Simulation summary

Crystal, Symmetry, System, Method, Remark, Result
Ir1 Ni5, Amm2, "(010) face, 6.4 Å film", DFT-PBEsol, -, work function φ 4.8 eV
Co1 La1 Mn1 O7 Sr2, I4mm, "substitutional fluorine on the oxygen site (next to 1 Co and 1 Mn), 1 in 28", DFT-r2SCAN, doubtful: it includes the strain energy of another functional's geometry, energy of substitution -1.9 eV
Ba1 Ge4 Sb4 Sr1, P2/m, -, DFT-PBEsol, -, polycrystalline transverse sound velocity 2.176 km s⁻¹; θD^el 235.8 K
K2NiF4-type Ca2SiO4, I4/mmm, "substitutional selenium on the silicon site, 1 in 5", DFT-PBEsol, -, energy of substitution 8.2 eV
ZrCu5, P6/mmm, -, TM, -, D(E) averaged from about 0.4 eV below to about 0.4 eV above EF 0.705 states/eV per atom
Ac1 Cs1 S2, R-3m, -, DFT-HSE06, -, calculated VBM–CBM gap 3.6 eV
MgGaAlO4, Imma, -, DFT-PBEsol, -, εs 9
Fe5Al6, Immm, -, DFT-PBEsol, -, atomic volume 13 Å³ per atom